DFT results

1. BeCdSe2 (Pna21), (100) surface, 13.5 Å film: r2SCAN meta-GGA ionization potential (IP) 6.12 eV
2. CsPdCl3(010) surface (Ibam), 13.6 Å thick layer: HSE06 hybrid DFT ionization potential (IP) 6.74 eV
3. TlInF3(010) surface (C2/m), 6.5 Å thick layer: HISS ionization potential (IP) 6.09 eV
4. FrLiMgTe2(100) surface (I-4m2), 13.9 Å thick layer: HSE06 hybrid DFT ionization potential (IP) 5.16 eV
5. RbCdIrCl6(11-20) surface (P312), 9.8 Å thick layer: DFT (PBEsol) ionization potential (IP) 6.15 eV
6. FrAgS(100) surface (Cmcm), 10.7 Å thick layer: DFT-LDA ionization potential (IP) 4.39 eV
7. Si4C3Ge(010) surface (Pmc2_1), 11.3 Å thick layer: HSE12 ionization potential (IP) 5.68 eV
8. Cu2SiS2Se(010) surface (Imm2), 11.0 Å thick layer: r2SCAN meta-GGA ionization potential (IP) 4.64 eV
9. ZnMoF6, Nb substituting for Mo in a sheet, substitution level 1/4: HSE06 hybrid DFT ionization potential (IP) 6.00 eV
10. ordered In0.2Al0.8P0.6Sb0.4(11-20) surface (R3m), 4.1 Å thick layer: HSE06 hybrid DFT ionization potential (IP) 5.95 eV
11. CsO3Br(11-20) surface (R3m), 9.7 Å thick layer: r2SCAN meta-GGA ionization potential (IP) 6.87 eV
12. NbCoTe2 (P3m1), atomically thin sheet, 1-layer-thick film: TM (remark: doubtful) ionization potential (IP) 4.85 eV
13. ordered In0.5Ga0.5Sb(110) surface (Pmn2_1), 8.7 Å thick layer: HSE06 hybrid DFT ionization potential (IP) 4.94 eV
14. Na2ZrSe3(010) surface (C2/m), 17.9 Å thick layer: vdW-DF-cx ionization potential (IP) 5.53 eV
15. ordered Rb0.5K0.5BiO2(100) surface (C2), 13.1 Å thick layer: HISS+SOC ionization potential (IP) 5.96 eV
16. AgZnGaS3 (Cm), (010) surface, 7.6 Å film: HISS ionization potential (IP) 7.03 eV
17. Lu2ZrO5, film with its surfaces parallel to the (001) planes, ~11 Å thick, indexed on the ordered crystal's axes, outermost Lu replaced by Y: r2SCAN meta-GGA ionization potential (IP) 4.41 eV
18. Tl2HgSnTe4(100) surface (I-42m), 4.2 Å thick layer: optB88-vdW ionization potential (IP) 5.15 eV
19. Rb2TiCl4Br2 (I4/mmm), (100) surface, 7.1 Å film: DFT (PBEsol) ionization potential (IP) 6.75 eV
20. ordered LiBr0.5I0.5(010) surface (Cm), 6.5 Å thick layer: HSE06 hybrid DFT ionization potential (IP) 7.17 eV
21. KN3(11-20) surface (R-3m), 4.1 Å thick layer: HSE06 hybrid DFT ionization potential (IP) 6.00 eV
22. Ag2CdSiS3Se(010) surface (Cm), 7.8 Å thick layer: MS0 ionization potential (IP) 6.16 eV
23. NaZnAsO4(100) surface (I-4), 12.8 Å thick layer: DFT (PBEsol) ionization potential (IP) 6.94 eV
24. CdAlAsSe (R3m), (11-20) surface, 6.2 Å film: LAK ionization potential (IP) 5.61 eV
25. Al2AsBi(110) surface (I-42d), 10.6 Å thick layer: DFT-LDA ionization potential (IP) 4.98 eV
26. Mg2AuGaSe4 (I-42m), (100) surface, 14.8 Å film: DFT (PBEsol) ionization potential (IP) 6.02 eV
27. RbMgSb(100) surface (P4/nmm), 21.8 Å thick layer: WC ionization potential (IP) 3.36 eV
28. ordered Sc2CS0.5Se0.5(11-20) surface (P-6m2), 8.6 Å thick layer: HSE06 hybrid DFT ionization potential (IP) 4.60 eV
29. Sr3NBi(11-20) surface (P6_3/mmc), 7.2 Å thick layer: HSE06 hybrid DFT ionization potential (IP) 2.48 eV
30. ordered Hg0.75Zn0.25Se0.5Te0.5(11-20) surface (R3m), 6.6 Å thick layer: GAM ionization potential (IP) 5.11 eV
31. BeCN2, film with its surfaces parallel to the (100) planes, with a thickness of about 9 Å, orientation given in the ordered crystal's own axes: r2SCAN meta-GGA ionization potential (IP) 6.29 eV
32. HfNAt, P substituting for N in a sheet, substitution level 1/8: HISS (remark: doubtful) ionization potential (IP) 5.76 eV